First-principles data

1. Si2H6 adsorbed on Si-terminated HfSi(210) (axes b < c < a): detailed balance with unit sticking on RPBE//rev-vdW-DF2 (remark: the same calculation in rev-vdW-DF2 missed its lab check on binding energies; an adsorbate has partly split) log10 of the desorption rate constant in s⁻¹ at 200 °C 7.6, log10 of the desorption rate constant in s⁻¹ at 300 °C 9.4, log10 of the desorption rate constant in s⁻¹ at 400 °C 10.6
2. CH3N(CH3)CH2CH2NCH2 on the mixed cobalt/silicon-terminated CoSi2 (110) surface: detailed balance with unit sticking on RPBE//rev-vdW-DF2 (remark: the same calculation in rev-vdW-DF2 missed its lab check on binding energies) log10 of the desorption rate constant in s⁻¹ at 200 °C 10.6, log10 of the desorption rate constant in s⁻¹ at 300 °C 12.3, log10 of the desorption rate constant in s⁻¹ at 400 °C 13.4